Calculated properties

- Mg$_{3}$Se$_{2}$S (Immm, orthorhombic): r²SCAN ΔE(VB1–VB2) 0.04 eV
- NaBiS2 (R-3m): r²SCAN ΔE(VB1–VB2) 0.70 eV
- PbP$_{6}$N$_{12}$H$_{4}$ (Fmm2, orthorhombic): r²SCAN ΔE(VB1–VB2) 0.69 eV
- C10H16O10Zn (P-1): r2SCAN+rVV10 ΔE(VB1–VB2) 1.17 eV
- Ba$_{4}$SbTe$_{2}$I (P2/m, monoclinic): r2SCAN+rVV10 ΔE(VB1–VB2) 0.13 eV
- chalcopyrite AgInS2 (I-42d): r²SCAN ΔE(VB1–VB2) 0.11 eV
- Rb2CuRhF6 (Fm-3m): r²SCAN ΔE(VB1–VB2) 0.00 eV
- Cu$_{2}$BiLaO$_{2}$Se$_{2}$ (P4mm, tetragonal): r²SCAN ΔE(VB1–VB2) 0.00 eV
- RhInSr3O6 (No. 167): r²SCAN ΔE(VB1–VB2) 0.00 eV
- CeTlCsBr$_{6}$ (P$\bar{3}$1c, trigonal): r2SCAN+rVV10 ΔE(VB1–VB2) 0.00 eV
- MgNaHSe (R$\bar{3}$m, rhombohedral): r²SCAN ΔE(VB1–VB2) 0.11 eV
- Dy$_{2}$CBrCl (P3m1, trigonal): r2SCAN+rVV10 ΔE(VB1–VB2) 0.00 eV
- TlI-type AgCl (Cmcm, orthorhombic): r²SCAN ΔE(VB1–VB2) 0.03 eV
- elpasolite-type N$_{2}$H$_{8}$NaAlF$_{6}$: r²SCAN ΔE(VB1–VB2) 0.00 eV
- GaMgAgF$_{6}$ (P$\bar{3}$1c, trigonal): r²SCAN ΔE(VB1–VB2) 0.00 eV
- wurtzite BeSe (P6$_{3}$mc, hexagonal): r²SCAN ΔE(VB1–VB2) 0.00 eV
- Ga$_{2}$AuCuTe$_{4}$ (I$\bar{4}$, tetragonal): r2SCAN+rVV10 ΔE(VB1–VB2) 0.00 eV
- Y$_{2}$S$_{6}$O$_{21}$ (P$\bar{1}$, triclinic): r²SCAN ΔE(VB1–VB2) 0.00 eV
- Sr$_{2}$(C$_{2}$HO$_{4}$)$_{2}$(C$_{2}$O$_{4}$)·2H$_{2}$O (P2$_{1}$/c, monoclinic): r2SCAN+rVV10 ΔE(VB1–VB2) 0.00 eV
- Na2MgB4N4H20 (I41/a): r²SCAN ΔE(VB1–VB2) 0.00 eV
- AlLiB$_{14}$ (Imma, orthorhombic): r²SCAN ΔE(VB1–VB2) 0.01 eV
- Ag$_{2}$CaSrCl$_{6}$ (R3, rhombohedral): r2SCAN+rVV10 ΔE(VB1–VB2) 0.00 eV
- GaInAg$_{2}$Se$_{4}$ (I$\bar{4}$, tetragonal): r2SCAN+rVV10 ΔE(VB1–VB2) 0.12 eV
- CuAgS (Fddd, orthorhombic): r²SCAN ΔE(VB1–VB2) 0.00 eV
- C$_{2}$H$_{3}$KN$_{10}$O$_{3}$ (P2$_{1}$/c, monoclinic): r2SCAN+rVV10 ΔE(VB1–VB2) 0.00 eV
- Tl$_{2}$TeI$_{6}$ (P2$_{1}$/c, monoclinic): r2SCAN+rVV10 ΔE(VB1–VB2) 0.02 eV
- Ta$_{3}$YO$_{9}$ (P1, triclinic): r²SCAN ΔE(VB1–VB2) 0.04 eV
- CaZnTeO5 (C2/c): r²SCAN ΔE(VB1–VB2) 0.02 eV
- ULi$_{6}$S$_{6}$ (R$\bar{3}$m, rhombohedral): r²SCAN ΔE(VB1–VB2) 0.58 eV
- KNBr (C2/m, monoclinic): r2SCAN+rVV10 ΔE(VB1–VB2) 0.07 eV
- Ca$_{2}$MgV$_{2}$O$_{8}$·2H$_{2}$O (P$\bar{1}$, triclinic): r²SCAN ΔE(VB1–VB2) 0.12 eV
- CePbRb$_{2}$S$_{4}$ (P2/m, monoclinic): r2SCAN+rVV10 ΔE(VB1–VB2) 0.71 eV